Simulation summary

indium on the aluminum site near the interface of a-Al2O3 on a-InGaZnO4, d = 1.4 Å from interface 2 into a-Al2O3, local coordination 4 × O
functional: DFT-r2SCAN
remark: one site in one model; shallow levels aren't counted
stable charge across the gap of amorphous InGaZnO4: 0.00 e

Sn_Ga substitutional defect near the amorphous SiO2–amorphous InGaZnO4 interface, model 2, d = 3.9 Å from interface 1 into a-InGaZnO4, local coordination 4 × O
functional: DFT-r2SCAN
remark: one site in one model; shallow levels aren't counted
stable charge across the gap of amorphous InGaZnO4: 1 e